Within r2SCAN+rVV10, triclinic C13H12N2O (P-1) is found to have a C11 of 23.1 GPa, a C12 of 10.7 GPa, a C13 of 8.8 GPa, a C22 of 18.4 GPa, a C23 of 8.5 GPa and a C33 of 30.1 GPa.